Computed values

With PET-MAD (a learned potential), we obtain for the O-covered Th–Pb–Th(111) surface under a strain of +2% an E_ads(O) at 1/4 ML of -7.05 eV, an O adsorption energy (θ = 1/4 → 1/2 ML) of -6.73 eV, an adsorption energy E_ads of the O added between 1/2 and 1 ML of -6.86 eV and a surface-normal vibrational wavenumber of O at 1/4 ML of 411 cm^-1. With BEEF-vdW (VASP, free layers: 2, k points: 12, layers: 6), we obtain for oxygen on Ir(111) at -2% strain an E_ads(O) at 1/4 ML of -1.47 eV, an O adsorption energy (θ = 1/4 → 1/2 ML) of -1.09 eV, an adsorption energy E_ads of the O added between 1/2 and 1 ML of 0.0305 eV, a ΔΦ at 1/4 ML of 0.29 eV and a surface-normal vibrational wavenumber of O at 1/4 ML of 499 cm^-1. Calculations on the O-covered Ni–Co–Ni(111) surface with BEEF-vdW (VASP) yield an E_ads(O) at 1/4 ML of -1.97 eV, an O adsorption energy (θ = 1/4 → 1/2 ML) of -0.976 eV and an adsorption energy E_ads of the O added between 1/2 and 1 ML of 0.557 eV. Calculations on O/Al(111) at -4% strain with BEEF-vdW (VASP, free layers: 2, k points: 12, layers: 4) yield an E_ads(O) at 1/4 ML of -4.25 eV, an O adsorption energy (θ = 1/4 → 1/2 ML) of -4.24 eV, an adsorption energy E_ads of the O added between 1/2 and 1 ML of -4.48 eV, a ΔΦ at 1/4 ML of 0.20 eV and a surface-normal vibrational wavenumber of O at 1/4 ML of 416 cm^-1. Calculations on O/Pt(111) at +4% strain with r2SCAN (our DFT code, four layers) yield an E_ads(O) at 1/4 ML of -1.60 eV, an O adsorption energy (θ = 1/4 → 1/2 ML) of -1.20 eV, an adsorption energy E_ads of the O added between 1/2 and 1 ML of -0.145 eV and a surface-normal vibrational wavenumber of O at 1/4 ML of 399 cm^-1. Calculations on atomic oxygen on the V monolayer supported on Os/Ru(0001) with r2SCAN (VASP) yield an E_ads(O) at 1/4 ML of -6.34 eV, an O adsorption energy (θ = 1/4 → 1/2 ML) of -5.20 eV, an adsorption energy E_ads of the O added between 1/2 and 1 ML of -4.21 eV and a surface-normal vibrational wavenumber of O at 1/4 ML of 524 cm^-1. Calculations on oxygen on a monolayer of Re on W(110) with the mean of r2SCAN and BEEF-vdW yield an E_ads(O) at 1/4 ML of -3.44 eV, an O adsorption energy (θ = 1/4 → 1/2 ML) of -3.18 eV, an adsorption energy E_ads of the O added between 1/2 and 1 ML of -2.67 eV, a ΔΦ at 1/4 ML of 0.23 eV, a surface-normal vibrational wavenumber of O at 1/4 ML of 497 cm^-1 and a layer inversion energy for the two outermost layers under adsorbed oxygen of -0.12 eV/atom. With PET-MAD (a learned potential), we obtain for O/Pb(111) at +4% strain an E_ads(O) at 1/4 ML of -2.45 eV, an O adsorption energy (θ = 1/4 → 1/2 ML) of -2.60 eV, an adsorption energy E_ads of the O added between 1/2 and 1 ML of -2.66 eV and a surface-normal vibrational wavenumber of O at 1/4 ML of 254 cm^-1. Calculations on atomic oxygen on the Mo monolayer supported on Rh/Os(0001) with the mean of r2SCAN and BEEF-vdW yield an E_ads(O) at 1/4 ML of -4.16 eV, an O adsorption energy (θ = 1/4 → 1/2 ML) of -4.06 eV, an adsorption energy E_ads of the O added between 1/2 and 1 ML of -3.64 eV, a ΔΦ at 1/4 ML of -0.09 eV, a surface-normal vibrational wavenumber of O at 1/4 ML of 514 cm^-1 and a layer inversion energy for the two outermost layers under adsorbed oxygen of 0.64 eV/atom. With PET-MAD (a learned potential), we obtain for oxygen on +1%-strained Fe_ML/Rh(111) an E_ads(O) at 1/4 ML of -4.96 eV, an O adsorption energy (θ = 1/4 → 1/2 ML) of -4.63 eV, an adsorption energy E_ads of the O added between 1/2 and 1 ML of -4.13 eV and a surface-normal vibrational wavenumber of O at 1/4 ML of 459 cm^-1. With PET-MAD (a learned potential), we obtain for oxygen on a monolayer of Ir on Os(0001) at +2% strain an E_ads(O) at 1/4 ML of -2.72 eV, an O adsorption energy (θ = 1/4 → 1/2 ML) of -2.13 eV, an adsorption energy E_ads of the O added between 1/2 and 1 ML of -0.98 eV and a surface-normal vibrational wavenumber of O at 1/4 ML of 445 cm^-1. With PET-MAD (a learned potential), we obtain for oxygen on a monolayer of Ru on Ag(111) at -3% strain an E_ads(O) at 1/4 ML of -4.54 eV, an O adsorption energy (θ = 1/4 → 1/2 ML) of -3.97 eV, an adsorption energy E_ads of the O added between 1/2 and 1 ML of -3.15 eV and a surface-normal vibrational wavenumber of O at 1/4 ML of 434 cm^-1.